Task: estimate the ωB97M-V//r²SCAN+rVV10 result for ZrCp(NMe2)3 adsorbed on Si(111), with one H on each top Si atom (coverage 0.87 per nm², intact) (remark: not checked against measurements).
Answer: adsorbate binding energy Eb (more negative = stronger binding) -0.70 eV

Task: estimate the r²SCAN+rVV10//rev-vdW-DF2 result for MoOI adsorbed on Mo(321) (remark: the same calculation in rev-vdW-DF2 missed its lab check).
Answer: adsorption energy ΔE_ads (exothermic negative) -7.68 eV and E_f (vs. Mo(s), HI(g), H₂O(g), H₂(g)) -4.45 eV

Q: What does r²SCAN+rVV10 give for SiMe3Cl adsorbed on fluorinated monoclinic HfO2(-111), with 18.3 F per nm² (coverage 0.76 per nm², intact) (remark: not checked against measurements; the surface is metastable, as it has a lower form; a bond of the surface opens)?
A: The adsorbate binding energy Eb (more negative = stronger binding) is -0.69 eV.

Q: What does HSE06-D3//r²SCAN+rVV10 give for GaMe adsorbed on α-cristobalite SiO2(101) with 4.9 single silanols per nm² (coverage 0.61 per nm², intact) (remark: the same calculation in r2SCAN+rVV10 missed its lab check; at best metastable, as a reacted form is lower in r2SCAN+rVV10)?
A: The adsorbate binding energy Eb (more negative = stronger binding) is -0.76 eV.

Q: What does HSE06-D3//r²SCAN+rVV10 give for butanal adsorbed on β-Si3N4(0001) with 6.0 NH2 and 6.0 NH per nm² (coverage 0.67 per nm², intact) (remark: not checked against measurements; at best metastable, as a reacted form is lower in r2SCAN+rVV10)?
A: The adsorbate binding energy Eb (more negative = stronger binding) is -0.53 eV.

Q: What does HSE06-D3//r²SCAN+rVV10 give for Zr(OMe)4 adsorbed on hydroxylated α-Al2O3(0001), with 15.3 bridging OH per nm² (coverage 0.73 per nm², intact) (remark: not checked against measurements; counts from the monomer, though the vapour can be largely dimers)?
A: The adsorbate binding energy Eb (more negative = stronger binding) is -1.94 eV.

Task: estimate the rev-vdW-DF2 result for atomic S adsorbed on Ru(0001), with a quarter layer of O in hcp hollows (2×2) (coverage 0.99 per nm²) (remark: not checked against measurements).
Answer: adsorbate binding energy Eb (more negative = stronger binding) -5.35 eV

Task: estimate the rev-vdW-DF2 result for B(OMe)3 adsorbed on bare Cu(111) (coverage 1.14 per nm², intact) (remark: the same calculation in r2SCAN+rVV10 missed its lab check).
Answer: adsorbate binding energy Eb (more negative = stronger binding) -0.56 eV

Task: estimate the r²SCAN+rVV10//rev-vdW-DF2 result for HI on N/Ti-terminated TiN(100) (remark: the same calculation in rev-vdW-DF2 missed its lab check).
Answer: adsorption energy ΔE_ads (exothermic negative) -0.43 eV

Q: What does r²SCAN+rVV10 give for SiH₂Cl₂ on Cl-terminated Si₀.₅Ge₀.₅(100)-(2×1), with one Cl per dimer atom (coverage 0.82 per nm², intact) (remark: not checked against measurements; one random arrangement of the alloy)?
A: The adsorbate binding energy Eb (more negative = stronger binding) is -0.24 eV.

Q: What does rev-vdW-DF2 give for cyclo[C(CHCH3)CHCHCHCH] adsorbed on Ru/Si-terminated CsCl-type RuSi(110) (remark: this method missed its lab check)?
A: The adsorption energy ΔE_ads (exothermic negative) is -1.72 eV and the ΔEf [CH₄(g)/H₂(g) reference] is 6.56 eV.

Q: What does RPBE-D3//r²SCAN+rVV10 give for GaMe3 adsorbed on bare bixbyite In2O3(111) (coverage 0.56 per nm², intact) (remark: not checked against measurements; at best metastable, as a reacted form is lower in r2SCAN+rVV10)?
A: The adsorbate binding energy Eb (more negative = stronger binding) is -0.98 eV.